Simulation summary

- orthorhombic FeSn2 (No. 70), opposite spins on successive (001) layers: r2SCAN (remark: doubtful: it includes the strain energy of another functional's geometry) E − EFM (reference started ferromagnetic) 53.42 meV per Fe atom
- ilmenite NiTiO3 (No. 148), +2% uniaxial deformation along [0001], cell otherwise fixed: PBEsol calculated bandgap 0.8 eV
- cubic V3Mo5 (No. 229): TM mean atomic volume 15 A^3/atom
- monoclinic C2H5N3S3 (No. 9): rVV10 mean atomic volume 12 A^3/atom